Simulation summary

Compound  Symmetry  Method  Electronic density of states near the Fermi level (within about 0.4 eV) [states/eV per atom]
LaCu2Zn4  I4/mmm  HSE  0.268